At the B3LYP-D4/C-PCM with no outer waters level, [MoO(H2O2)(O2)2(H2O)]⁰(aq) (roughly pentagonal bipyramidal, singlet, ligand bound by 4 O and 1 OH, protonated at O and coordinated O; ligand, in any protonation state: peroxide) shows a distance from the most positive H to its bonded O atom of 0.975 Å, a vibrational ZPE of 184.2 kJ/mol and a number of atoms directly bonded to the molybdenum atom of 7.

According to HSE06, hydrogen interstitial near the heterointerface of an amorphous HfO2 film on amorphous In3GaZn2O8 (0.1 Å from interface 2 in a-HfO2, bonded to 1 O for q = +1 and to 1 Hf + 1 In for q = -1) (remark: one site in one model) has a total spin magnetization in charge state 0 of 1 μB, an IAO-based partial atomic charge on H at total charge 0 of 0.03 e and a largest Hirshfeld atomic magnetic moment, on H, in charge state 0 of 0.52 μB.

At the LAK on r²SCAN geometries level, an O atom (bonded to 1 In, 1 Ga and 1 Zn; 3.70 Å from the defect) at interstitial H (charge +1; as a hydroxyl; nearest metals Zn at 2.3 Å, Zn at 2.4 Å, In at 2.6 Å, Zn at 2.7 Å and Ga at 2.9 Å) in low-density a-InGaZnO4 model with ρ = 4.75 g·cm⁻³ (remark: such values missed their lab check; a learned potential made the glass) shows a ¹⁷O quadrupole coupling constant (C_Q) of -2.04 MHz.

At the B3LYP-D4/C-PCM level, Int2 (Si(OH)3-OSi(OSiH3)3 + HF, Si–O cleavage, SiO2 cluster model, aq.) (3 further explicit waters, etchant at 1 mol/L, associative path; at this point: adduct) shows a Si–O distance to the leaving group of 1.674 Å, a Si–F bond distance (new bond) of 1.757 Å and an angle between the newly bound group and the leaving group at the reaction center of 90 °.

According to r²SCAN + T-matrix and Boltzmann transport, Zr_C in 4H-SiC (P6_3mc) (Zr_C(k) center in the 4H lattice, off-site geometry, q = +1, 1 unpaired electron, ignoring phonon scattering by electrons and holes, average over x, y and z) (remark: this method missed its lab check on dopants that give free carriers; the defect's scattering is probably a little low; leaves out scattering by the defect's spin or reorientation) has a lattice thermal conductivity at room temperature for a defect concentration of 1 × 10¹⁷ cm⁻³ of 425 W/m·K, a phononic thermal conductivity at room temperature with 1 × 10¹⁸ defects per cubic centimeter of 395 W/m·K, a phonon thermal conductivity at room temperature and a defect density of 1 × 10¹⁹ cm⁻³ of 283 W/m·K and a lattice thermal conductivity at room temperature for a defect concentration of 1 × 10²⁰ cm⁻³ of 134 W/m·K.

According to ωB97M-V//r²SCAN+rVV10, CHF3 adsorbed on amorphous SiO2 with 4.1 Si-CH3 per nm² (coverage 0.69 per nm², intact) (remark: not checked against measurements; one small patch, and a learned potential made the glass) has an adsorption energy E_ads (negative = exothermic) of -0.42 eV.

According to optB88-vdW//r²SCAN+rVV10, the reaction NH2* + tBuCOOH → O2CtBu* + NH3 (tBuCOOH = pivalic acid) on amorphous Si3N4 with 4.3×10¹⁴ cm⁻² NH2 and 4.3×10¹⁴ cm⁻² NH (in-plane cell area 1.16 nm²) (remark: not checked against measurements; its edge-sharing tetrahedra may be unusually reactive; one patch of a glass that a learned potential made; the slab has a lower form) has a reaction energy with the products still adsorbed, referenced to the separated reactants of -1.14 eV, a ΔE_rxn (separated reactants → separated products) of -0.74 eV, an E(separated products) − E(separated reactants), with the surface annealed of -0.88 eV and a desorption energy of the gaseous by-product of 0.40 eV.

At the LAK ΔSCF on r²SCAN geometries level, a Ta atom (bonded to 5 N at 2.22 to 2.29 Å; 4.5 Å into the electrode from the electrode's outer plane) in a stack of amorphous HfO2 sandwiched between TaN(001) electrodes with 4.8 additional O atoms/nm² (remark: atoms' shifts narrowly missed their lab check; one small model of the interface; the stack has a lower, rebuilt form) shows a Ta 4f core-level shift relative to the free TaF5 molecule (solid BE from E_F, molecular BE from E_vac) of -12.06 eV and a Ta 4f binding energy shift relative to the average peak position in the electrode interior of -0.28 eV.

According to HSE06, interstitial H near the interface of Al2O3 on Al0.25Ga0.75N(0001) (5.0 Å into the Al0.25Ga0.75N from interface 2, the N face, (000-1), of Al0.25Ga0.75N against Al2O3, bonded to 1 Ga + 1 N at charge +1, bonded to 1 Al + 2 Ga at charge -1, Fermi level at the VBM of Al0.25Ga0.75N, against H2 molecules) (remark: one site in one model; not checked against measurements) has a ΔH_f (q = +1) of -0.78 eV, a ΔH_f (q = 0) of 2.97 eV and a ΔH_f (q = -1) of 5.02 eV.

According to vdW-DF2, the ZrCl4 adsorption complex on clean Rh(111) (undissociated, 1.01 molecules/nm²) (remark: the same calculation in r2SCAN+rVV10 missed its lab check) has an adsorption energy E_ads (negative = exothermic) of -1.37 eV.

At the r²SCAN+rVV10//rev-vdW-DF2 level, adsorbed CH3CHC on Sc–Si-terminated ScSi(010) (lattice constants ordered c < a < b) (remark: the same calculation in rev-vdW-DF2 missed its lab check) shows a formation energy with CH4(g) and H2(g) as reference states of 3.21 eV.

According to rev-vdW-DF2, an ordered monolayer of the phosphonic acid C10H6F17O3P (R-PO(OH)2 → RPO3* + H2, R = 1H,1H,2H,2H-perfluorodecyl) on clean copper (111) surface (3.04 molecules/nm², 1 per cell) (remark: this kind of calculation missed its lab check; such tilts were far too large) has a chain tilt angle from the surface normal of 42 °.

According to r²SCAN+rVV10//PBE0-D3(BJ), the gas-phase reaction Al(CH3CH(CH2)CH3)2(iPr-amd) → Al(CH3CH(CH2)CH3)2 + iPr-amd (iPr-amd: N,N'-diisopropylacetamidinate) (remark: not checked against measurements) has an enthalpy of reaction at 298 K of 490.5 kJ/mol.

According to scalar-relativistic r²SCAN, a free pair of neutral iridium and thallium atoms (lowest electronic state located, positive if the negative end points away from Tl) has a permanent dipole moment (PDM) at R = 1 Å of -0.42 D, a permanent dipole moment (PDM) at R = 1.1 Å of -1.72 D, a permanent dipole moment (PDM) at R = 1.2 Å of -1.53 D, a permanent dipole moment (PDM) at R = 1.3 Å of -1.02 D, a permanent dipole moment (PDM) at R = 1.4 Å of -0.31 D and a permanent dipole moment (PDM) at R = 1.5 Å of 0.34 D.

According to LDA, wurtzite Al0.83Sc0.17N containing 8.33 at.% gallium relative to total cations (zero stress, one Al36Sc8Ga4N48 special quasirandom structure (SQS)) has a lattice parameter a of 3.166 Å and a c of 4.980 Å.

According to PBEsol (partly with r²SCAN force constants) + T-matrix and Boltzmann transport, Ir_Al in α-Al2O3 (uncharged defects at 1E20/cm3, 300 K, relaxation-time approx.) (remark: the same calculation in r2SCAN missed its lab check) has a 50% accumulation frequency of the lattice thermal conductivity of 4.9 THz and a phonon MFP at 50% thermal conductivity accumulation of 24 nm.